First-principles data

Compound & Case & Theory & Remark & Result \\
\hline
bare TiN(100) & surface N atom (bonded to 5 Ti, and to Si of the adsorbate; 0.1 Å above the adsorbate-free surface's top heavy atom) beside the adsorbed product of the step SiCl3* → SiCl2* + Cl* (earlier: Si2Cl6 dissociates at its bond to SiCl3; SiCl3 = trichlorosilyl), coverage 0.86 per nm² & PBEsol ΔSCF on r2SCAN+rVV10 geometries & its lab check passed, but had no case like this; the program warned about the relaxation's electronic state; the product may have lower forms & BE(N 1s) relative to the Fermi edge with single-line experimental calibration 397.49 eV; N 1s chemical shift referenced to the substrate's own N 1s line 0.05 eV \\
partially F-terminated AlN(0001) (three F to every four top Al atoms) & N atom (bonded to 2 C and Hf; one of 2 alike) of intact adsorbed Hf(NMe2)4, adsorption density 1.00 nm⁻² & PBEsol ΔSCF on r2SCAN+rVV10 geometries & its lab check passed, but had no case like this; the slab has an unscreened polarization field; partly dissociated, with a bond stretched by over 18%; the slab's own field lowers the top's lines by roughly 0.55 eV against the substrate's; a bond of the surface opens & E$_B$(N 1s) (adsorbate-free surface E$_{vac}$ = 0, calibrated to one experimental line) 403.67 eV; N 1s chemical shift referenced to the substrate's own N 1s line 0.20 eV \\
a-HfO$_2$ with OH coverage of 6.7 nm⁻² & N atom (bonded to 2 H and C, and to Hf of the surface) of intact adsorbed MeNH2, adsorption density 0.84 nm⁻² & PBEsol ΔSCF on r2SCAN+rVV10 geometries & its lab check passed, but had no case like this; one small patch, and a learned potential made the glass & E$_B$(N 1s) (adsorbate-free surface E$_{vac}$ = 0, calibrated to one experimental line) 404.85 eV \\
bare β-Si3N4(10-10) & surface N atom (bonded to 2 Si, and to Si of the adsorbate; level with the adsorbate-free surface's top heavy atom; one of 2 alike) beside reacted SiCl4 (split into Cl2Si (on N) and 2 × Cl (on Si)), coverage 0.76 per nm² & HSE06 ΔSCF on r2SCAN+rVV10 geometries & its lab check passed, but had no case like this; other products may be lower & E$_B$(N 1s) (adsorbate-free surface E$_{vac}$ = 0, calibrated to one experimental line) 403.54 eV; N 1s chemical shift referenced to the substrate's own N 1s line -0.05 eV \\
Si(100)-(2×1) with one NH$_2$ and one H coadsorbed on each dimer in a non-alternating arrangement along the row & surface N atom (bonded to 2 H and Si, and to Si of the adsorbate; donating an H bond to N; 0.1 Å below the adsorbate-free surface's top heavy atom) beside intact adsorbed Si2Cl6, adsorption density 0.85 nm⁻² & r2SCAN ΔSCF on r2SCAN+rVV10 geometries & its lab check passed, but had no case like this & E$_B$(N 1s) (adsorbate-free surface E$_{vac}$ = 0, calibrated to one experimental line) 403.79 eV \\